Crystal, Space group, Case, Method, Remark, Result
GaAl₂N₃, "P3m1, no. 156", -, PBE, doubtful, reciprocal of the direction-averaged inverse hole effective mass 0.561 m_0
Be₂AlN₂Cl, "P6̄m2, no. 187", -, PBE, doubtful, reciprocal of the direction-averaged inverse hole effective mass 0.735 m_0
MgTe, "F4̄3m, no. 216", -, PBEsol, -, reciprocal of the direction-averaged inverse hole effective mass 0.405 m_0
rutile SnO₂, -, +1.5% (001) biaxial strain, PBEsol, -, reciprocal of the direction-averaged inverse hole effective mass 1.428 m_0
YScTaNbO₈, "P2, no. 3", -, r2SCAN, -, reciprocal of the direction-averaged inverse hole effective mass 2.041 m_0
ordered PbHf₀.₅Ti₀.₅O₃, "I4/m, no. 87", -, PBEsol, doubtful, reciprocal of the direction-averaged inverse hole effective mass 0.666 m_0
GeSi₁₁, "P3m1, no. 156", -, PBEsol, doubtful: the gap is so narrow that the bands may be inverted, reciprocal of the direction-averaged inverse hole effective mass 0.242 m_0
ordered Cd₀.₇₅Zn₀.₂₅Se, "P3m1, no. 156", "[112̄0], [11̄00] shear strain component = +4.5%", PBE, -, reciprocal of the direction-averaged inverse hole effective mass 0.174 m_0; strain energy 2.705 meV/atom; shearing stress 0.683 GPa
hexagonal InGaO3, P63/mmc, -, PBE, -, reciprocal of the direction-averaged inverse hole effective mass 1.534 m_0
Rb2Au2Hf2PN3, Fmm2, -, vdW-DF-cx, -, reciprocal of the direction-averaged inverse hole effective mass 0.485 m_0
ordered SnGe₀.₅Si₁.₅N₄, "Pm, no. 6", "-3% biaxial strain in (001), no Poisson relaxation", PBEsol, doubtful, reciprocal of the direction-averaged inverse hole effective mass 1.446 m_0; strain energy 24.42 meV/atom
AuAlF₄, "Cmmm, no. 65", in the AgAlF₄ lattice, PBEsol, doubtful, reciprocal of the direction-averaged inverse hole effective mass 1.678 m_0